Computed values

amorphous WO3 with 4.1 OH per nm² (a model of tungsten's native oxide), reaction Ru(tmm)(CO)3 → Ru(tmm)(CO)2* + CO (Ru(tmm)(CO)3 = tricarbonyl(trimethylenemethane)ruthenium) at a full inhibitor layer of trimethoxy(propyl)silane (bound by Si(nPr)(OMe)3 + H* → SiC5H13O2* + CH4O; 2.0 per nm²), 1.46 nm² cell | rev-vdW-DF2//r2SCAN+rVV10 (remark: not checked against measurements; one patch of a glass that a learned potential made) | reaction energy with the products still adsorbed, referenced to the separated reactants: 1.55 eV | reaction energy from the separated reactants to the separated products: 1.55 eV
rutile TiO2 with 2 Ti replaced by Y and 1 oxygen vacancy in a supercell of 8 formula units, epitaxial (001) film at -2% biaxial strain, lowest in energy of the configurations tested, Imm2, referred to ideal rutile axes, a ≤ b | r2SCAN+rVV10 (remark: not checked against measurements; undoped rutile TiO2 comes out much too soft; includes local shifts around the defects) | mean polar displacement Δ_Ti along a: 0.082 Å | mean polar displacement Δ_Ti along b: 0.082 Å | site-averaged Ti polar displacement δ_c: 0.000 Å | ionic polarisation using formal charges: 12.0 μC cm⁻²
single Ru adatom on Mo(110) with Sn in a quarter of its top layer | r2SCAN+rVV10 (remark: the added element's arrangement is assumed) | energy change when the adatom swaps with a surface atom: -0.959 eV
reaction acac* → CH3C(CH)O* + CH3CO* on Cu(111), acac: acetylacetonate | r2SCAN+rVV10//rev-vdW-DF2 (remark: not checked against measurements) | ΔE of reaction with adsorbates at infinite separation: 1.03 eV
pristine W(110), MoCl5 adsorbed on a full inhibitor layer of bis(dimethylamino)dimethylsilane (bound by SiMe2(NMe2)2 → SiC4H12N* + C2H6N*; 1.3 per nm²), less one molecule per cell,, simulation cell cross-section 1.48 nm² | rev-vdW-DF2//r2SCAN+rVV10 (remark: not checked against measurements) | non-dissociative adsorption energy (negative if bound): -6.08 eV
amorphous InGaZnO4 of low density (5.24 g/cm³), metal with a share of the trapped electrons at interstitial H (charge -1; with two electrons trapped on metals) | r2SCAN ΔSCF (remark: not checked against measurements; a learned potential made the glass; most sites include a lasting rearrangement of the glass; most sites are probably less stable than at charge +1) | site-to-site variation (1σ) in the Ga 2p core-level shift across the 10 sites where the atom in question is Ga: 0.19 eV
gaseous MeOCH2CH2OMe⁺, doublet, cation of: 1,2-dimethoxyethane | ωB97X-D3(BJ) | shortest carbon–hydrogen bond length: 1.096 Å | maximum bond length d_max(C–H): 1.106 Å | shortest carbon–oxygen bond length: 1.336 Å | maximum bond length d_max(C–O): 1.443 Å | carbon–carbon bond length: 1.706 Å
bimolecular oxidative-addition reaction between Ru(C6H6)(g) and NH3(g) producing RuH(C6H6)(NH2)(g) | ωB97X-D3(BJ) | r_N–H (broken bond, product geometry): 2.36 Å | N-H Mayer BO (cleaved bond, product): 0.07 | length of the newly formed Ru–N bond in the product: 1.89 Å | MBO of the newly formed Ru–N bond in the product: 1.05 | length of the newly formed Ru–H bond in the product: 1.61 Å | MBO of the newly formed Ru–H bond in the product: 0.89
reactant complex of the gas-phase oxidative addition Ru(cymene) + HCl → RuH(cymene)Cl, triplet; cymene: p-cymene | ωB97X-D3(BJ) | Cl-H bond length (bond that breaks during the reaction): 1.29 Å | Mayer bond order of the Cl–H bond broken in the reaction: 0.94 | d(Ru–Cl) for the bond formed by the reaction: 2.47 Å | Mayer bond order for the ruthenium–chlorine bond established in the course of the reaction: 0.37 | d(Ru–H) for the bond formed by the reaction: 3.12 Å | Mayer bond order for the ruthenium–hydrogen bond established in the course of the reaction: 0.00
single gas-phase pair of neutral Al and Pd atoms, lowest state found, E(AB) − E(A) − E(B) | scalar-relativistic Hartree-Fock (remark: not checked against measurements) | interatomic potential at 0.2 Å: 10791.4 eV | interatomic potential at 0.25 Å: 6617.8 eV | interatomic potential at 0.3 Å: 4351.7 eV | interatomic potential at 0.35 Å: 3033.5 eV | interatomic potential at 0.4 Å: 2166.4 eV | interatomic potential at 0.45 Å: 1553.4 eV
aqueous equilibrium [CdF3(H2O)2]⁻ + F⁻ ⇌ [CdF4]²⁻ + 2 H2O | LC-ωPBE-D3(BJ)/SMD//B3LYP-D4 with no outer waters (remark: the same calculation in ωB97M-V/SMD missed its lab check; the method's mean absolute error on like measurements is 8.8 log units) | lg K for complex formation at 25 °C: 8.7
R3m-phase InGaZnO4 doped on the Zn site at Sc/(Sc + Zn) = 25 at.% (3.1×10²¹ Sc atoms/cm³), Ga/Zn layer-ordered crystal, periodic neutral dopants, pristine r2SCAN cell, no SOC | r2SCAN meta-GGA (remark: the same calculation in HSE06 missed its lab check) | electron optical effective mass: 0.659 m_0 | unscreened plasma frequency: 2.53 eV